Calculated properties

LaCoAsO6 (C2) was studied in HSE06, where its calculated least direct gap equals 2.87 eV.
CaPtIrO6 (P-31c) was studied in r2SCAN shifted to the HSE06 gap, where its refractive index at long wavelengths equals 2.79, its electronic permittivity equals 7.78, its refractive index at 589 nm equals 3.09, its birefringence at long wavelengths equals 0.456, its birefringence at 589 nm equals 1.424 and its onset of direct absorption at 1 per μm equals 1.70 eV.
Within r2SCAN, Ca1 Ni2 P2 (I4/mmm) is found to have a mean Bader charge (Ca) of 1.37 e, a mean Bader charge (Ni) of 0.02 e and a mean Bader charge (P) of -0.71 e.
Within r2SCAN, Cu3 Sb4 Sr2 Zn1 (P4̄m2) is found to have a density of 6.62 g/cm³.